CdSbO3 (R3), neutral Sb vacancy (site 1 of 2), 30-atom cell, μi = μi(pure element) by r²SCAN+rVV10 (remark: doubtful: it includes the strain energy of another functional's geometry) → formation energy 2.26 eV
Pb2CdSn3S6 (P-1), neutral Sn vacancy (5-fold site), 36-atom cell, μi = μi(pure element) by N12 (remark: doubtful: it includes the strain energy of another functional's geometry) → formation energy 0.91 eV